Calculated properties

Zr2PdAu3 [P4mm]
functional: HSE06 hybrid DFT
E$_{form}$: -0.76 eV atom⁻¹

AgAuAl$_{2}$S$_{4}$ [I$\bar{4}$]
functional: N12
E$_{form}$: -0.57 eV atom⁻¹

CdAs$_{2}$PbO$_{6}$ [R3]
functional: DFT-LDA
E$_{form}$: -1.17 eV atom⁻¹

VNb$_{3}$C$_{2}$N$_{2}$ [P4/mmm]
functional: DFT (PBEsol)
E$_{form}$: -0.86 eV atom⁻¹

Ir2PtNi [Pmmm]
functional: HSE06 hybrid DFT
remark: doubtful: it includes the strain energy of another functional's geometry
E$_{form}$: 0.11 eV atom⁻¹

wurtzite-derived orthorhombic ZnSnN$_{2}$ [Pna2$_{1}$]
functional: r2SCAN meta-GGA
E$_{form}$: -0.09 eV atom⁻¹

CaNiAg [Imma]
functional: rev-vdW-DF2
remark: doubtful: it includes the strain energy of another functional's geometry
E$_{form}$: -0.20 eV atom⁻¹

Ba$_{4}$PBr$_{5}$ [Immm]
functional: DFT-LDA
remark: doubtful: it includes the strain energy of another functional's geometry
E$_{form}$: -2.28 eV atom⁻¹